Simulation summary

Formula	Symmetry	Case	Theory	Remark	Result
hexagonal La2O3	P-3m1	Ge on La's site next to interstitial O, charge +2, spin 1/2, about C1 symmetry, nucleus: O with 4 La at 2.35 to 2.41 Å and 1 O at 2.57 Å, 2.57 Å from the atom with the most spin	r2SCAN on HSE06 geometries	-	net spin on the atom (in its Voronoi cell) 0.057 electrons
antipolar orthorhombic Pbca ZrO2 with a potassium cation fraction of 6.25% and a compensating oxygen-vacancy concentration of 4.69% of O sites	-	zero stress, one Zr30K2O61 special quasirandom structure (SQS)	r2SCAN+rVV10	-	mean Bader charge of K 0.82 e; mean Bader charge of Zr 2.67 e; mean Bader charge of O -1.34 e
gallium zinc oxide (amorphous, 1 Ga per 1 Zn)	-	O atom (bonded to 3 Ga; 3.87 Å from the defect) at interstitial H (charge -1; as a hydroxyl; nearest metals Zn at 2.5 Å, Ga at 2.5 Å, Zn at 2.5 Å, Ga at 2.6 Å and Ga at 3.0 Å)	HSE06 on r2SCAN geometries	such values missed their lab check; a learned potential made the glass; metals trap two of the electrons; includes a lasting rearrangement of the glass	quadrupole coupling C_Q of ¹⁷O 5.07 MHz
C-doped InSb (F-43m, 9.0×10²⁰ cm⁻³, 6.25% of In sites substituted)	-	without spin-orbit coupling, r2SCAN+rVV10 cell size and shape kept as before doping, periodically spaced neutral dopants	r2SCAN meta-GGA	not checked against measurements; its carriers are neither clearly free nor bound	shift of the valence band edge on doping (aligned at the host's cores) -0.063 eV; spectral weight kept by the valence band edge 89 %; share of the valence band edge on C 1.0 %
single Co adatom on Cu(111) with Mg in a quarter of its top layer	-	-	transition-state theory on RPBE with r2SCAN+rVV10's prefactor	not checked against measurements; the added element's arrangement is assumed	rate per path of hopping in the easiest direction (25 °C) 180 s⁻¹; rate per path of hopping in the easiest direction (100 °C) 22000 s⁻¹; rate per path of hopping in the easiest direction (250 °C) 5.6e+06 s⁻¹; rate per path of hopping in the easiest direction (400 °C) 1.2e+08 s⁻¹
bare Mo(110)	-	Br atom (bonded to 3 Mo of the surface; one of 3 alike) of reacted SiBr4 (split into BrSi (on Mo) and 3 × Br (on Mo)), coverage 0.89 per nm²	RPBE ΔSCF on r2SCAN+rVV10 geometries	not checked against measurements; other products may be lower	core-level Br 3d5/2 binding-energy shift (relative to Br bonded to Si in gaseous SiBr4, after adding the adsorbate-free surface's work function) -2.27 eV
bare CoSi2(111), ending in a Si-Co-Si trilayer	-	ordered monolayer of the carboxylic acid C5H10O2 (R-COOH → RCOO* + ½ H2, R = butyl), 5.47 × 10¹⁴ molecules/cm², 2 per cell	rev-vdW-DF2	not checked against measurements; includes a rearrangement of the surface	reaction energy per molecule (from the uncoated surface and the gas, negative if favourable) -1.00 eV; reaction energy per area (from the uncoated surface and the gas, negative if favourable) -5.5 eV/nm²
hydroxylated m-HfO2(-111) with terminal and bridging OH coverages of 2.3 and 2.3 nm⁻²	-	F atom (bonded to Hf of the surface) of intact adsorbed SF4, surface coverage 0.76 nm⁻²	r2SCAN on r2SCAN+rVV10 geometries	partly dissociated, with a bond stretched by over 18%; at best metastable, as a reacted form is lower	Bader charge of F (ground state) -0.70 e; Bader charge of F (with the core hole, counting its charge) -0.01 e; adsorbate's gain of Bader electrons with the core hole (which overstates the charge transfer) 0.21
adsorbate-free β-phase Mo2N(001)	-	ordered monolayer of the carboxylic acid C5H10O2 (R-COOH → RCOO* + ½ H2, R = butyl), 3.69 × 10¹⁴ molecules/cm², 2 per cell	r2SCAN+rVV10 on rev-vdW-DF2 geometries	this kind of calculation missed its lab check; r2SCAN+rVV10's magnetism here may be an artefact; such changes were mostly too negative	change in work function on coating -0.96 eV
polar orthorhombic (Pca21) ZrO2 with Gd on 12.5% of the cation sites and compensating vacancies on 3.12% of the O sites	-	biaxially strained (+2%) (001) film, single Zr28Gd4O62 SQS, coherent polarization reversal by exchange of the polar and nonpolar spacer layers	r2SCAN+rVV10	this method missed its lab check; a more distorted form of the stress-free polar phase is lower; real films switch at far lower fields	intrinsic coercive field from the path's steepest slope (forward) 5.2 MV/cm; intrinsic coercive field from the path's steepest slope (backward) 4.7 MV/cm
bare Ir(111)	-	N atom (bonded to 2 C and Zr, and to Ir of the surface; one of 2 alike) of intact adsorbed Zr(NEtMe)4, coverage 0.63 per nm²	r2SCAN+rVV10	-	bond length N-C 1.47 Å; bond length N-Zr 2.42 Å; bond length N-Ir (to the surface) 2.13 Å; height above the adsorbate-free surface's top heavy atom 2.3 Å
rutile tin(IV) oxide	-	substitutional zinc impurity at the tin site next to interstitial hydrogen, lowest-energy structure taken separately for each charge	HSE06 hybrid DFT	the supercell may bias an open shell's anisotropy; not checked against measurements	transition level above the valence band top at a hydrostatic volume change of -1.5% (0/-1) 0.973 eV; transition level above the valence band top at a hydrostatic volume change of +1.5% (0/-1) 0.995 eV; transition level above the valence band top at -2% biaxial strain in the (001) plane (0/-1) 0.969 eV; transition level above the valence band top at +2% biaxial strain in the (001) plane (0/-1) 1.005 eV; transition level above the valence band top at -1% strain under uniaxial stress along [100] in the most favourable orientation (0/-1) 0.984 eV; transition level above the valence band top at +1% strain under uniaxial stress along [100] in the most favourable orientation (0/-1) 0.987 eV
indium gallium oxide (amorphous, 1 In per 2 Ga)	-	O atom (bonded to 2 In and 2 Ga; to 1 In and 2 Ga without the defect; 3.36 Å from the defect) at interstitial H (charge +1; as a hydroxyl; nearest metals Ga at 2.5 Å, In at 2.6 Å, Ga at 2.7 Å, Ga at 2.8 Å and In at 3.2 Å)	HSE06 on r2SCAN geometries	such values missed their lab check; a learned potential made the glass	quadrupole coupling C_Q of ¹⁷O -3.40 MHz
amorphous multicomponent oxide with In, Ga and Zn cations in a mole ratio of 2:3:1	-	In atom (bonded to 5 O and 1 H; to 6 O without the defect; 2.05 Å from the defect) at an O vacancy with one H 2.5 Å away (charge -1; as H on metal; the missing O was bonded to 2 In, 1 Ga and 1 Zn; the metals nearest to the vacant site are In at 1.6 Å, Ga at 1.7 Å, Zn at 2.3 Å, In at 2.6 Å and In at 3.5 Å)	HSE06 on r2SCAN geometries	such values missed their lab check, which had only other elements; a learned potential made the glass; metals trap two of the electrons, and in HSE06 such forms are almost never as stable as charge +1	quadrupole coupling C_Q of ¹¹⁵In -258 MHz
Rh (elemental rhodium)	Fm-3m, no. 225	(111) cleavage through a layer of substitutional S on Rh sites, Γ_S = 4.0 nm⁻² (1 per 4 primitive 2D cells), cell charge q = 0, cleaved between atomic planes spaced by 2.19 Å	r2SCAN meta-GGA	r2SCAN probably overstates the clean faces' magnetism	rigid separation energy (at a rigid opening of 0.25 Å) 0.344 J/m²; rigid separation energy (at a rigid opening of 0.45 Å) 0.851 J/m²; rigid separation energy (at a rigid opening of 0.9 Å) 1.939 J/m²; rigid separation energy (at a rigid opening of 1.4 Å) 2.727 J/m²; rigid separation energy (at a rigid opening of 2.2 Å) 3.291 J/m²; rigid separation energy (rigidly separated, far apart) 3.555 J/m²
Au (gold)	Fm-3m, no. 225	substitutional cobalt	r2SCAN meta-GGA	not checked against measurements	solution energy (against bulk Co) 0.42 eV